We ran r2SCAN+rVV10 on CsK2PuCl5 [Immm] and found that its net magnetization is 0.67 μ_B/atom.

We ran DFT (r2SCAN) on FeCo$_{3}$Ir [C2/m] and found that its net magnetization is 1.90 μ_B/atom.

We ran r2SCAN+rVV10 on C$_{12}$H$_{10}$Co$_{2}$O$_{11}$S$_{2}$ [C2/c] and found that its net magnetization is 0.16 μ_B/atom.

We ran DFT (r2SCAN) on V$_{2}$Pd$_{9}$In [P4/mmm] and found that its net magnetization is 0.00 μ_B/atom.

We ran r2SCAN+rVV10 on Cs$_{3}$Ce$_{2}$ScTe$_{6}$ [C2/m] and found that its net magnetization is 0.00 μ_B/atom.

When La$_{3}$CrTi$_{3}$O$_{12}$ [P1] is calculated with r2SCAN+U, the net magnetization is 0.00 μ_B/atom.

When NiCrCl6 [P-31m] is calculated with r2SCAN+U+rVV10, the net magnetization is 0.50 μ_B/atom.

We ran DFT (r2SCAN) on Ag$_{3}$Mg$_{4}$F$_{12}$ [Im$\bar{3}$] and found that its net magnetization is 0.05 μ_B/atom.

We ran DFT (r2SCAN) on Fe$_{2}$RhPt$_{6}$ [C2/m] and found that its net magnetization is 1.03 μ_B/atom.

When CuSbAsO$_{6}$ [C2/c] is calculated with r2SCAN+U, the net magnetization is 0.00 μ_B/atom.

When Ce$_{2}$HfZrN$_{4}$ [P2/m] is calculated with DFT (r2SCAN), the net magnetization is 0.00 μ_B/atom.

When Ba2PbOs3O12 [Cm] is calculated with DFT (r2SCAN), the net magnetization is 0.00 μ_B/atom.

We ran DFT (r2SCAN) on FePt2 [Cmcm] and found that its net magnetization is 1.31 μ_B/atom.

When LaNiRhSi$_{2}$ [I$\bar{4}$m2] is calculated with DFT (r2SCAN), the net magnetization is 0.18 μ_B/atom.

When CuSn(BO3)2 [P-1] is calculated with r2SCAN+U, the net magnetization is 0.00 μ_B/atom.

We ran DFT (r2SCAN) on Sc6Fe2Te [Immm] and found that its net magnetization is 0.13 μ_B/atom.

When AgFeF4 [Cmcm] is calculated with r2SCAN+U, the net magnetization is 0.00 μ_B/atom.

We ran DFT (r2SCAN) on Co$_{5}$Ni$_{2}$Pt [Pmmn] and found that its net magnetization is 1.39 μ_B/atom.

When CaCl3F12 [R3c] is calculated with DFT (r2SCAN), the net magnetization is 0.06 μ_B/atom.

We ran DFT (r2SCAN) on Ca$_{3}$F$_{7}$ [C2/m] and found that its net magnetization is 0.10 μ_B/atom.

When AuF4 [Fdd2] is calculated with DFT (r2SCAN), the net magnetization is 0.00 μ_B/atom.

We ran r2SCAN+rVV10 on Rb$_{2}$PaI$_{8}$ [C2/m] and found that its net magnetization is 0.00 μ_B/atom.

When Sc$_{2}$MnPdC [P4/mmm] is calculated with DFT (r2SCAN), the net magnetization is 0.00 μ_B/atom.

We ran DFT (r2SCAN) on ytterbium arsenate [I4$_{1}$/amd] and found that its net magnetization is 0.00 μ_B/atom.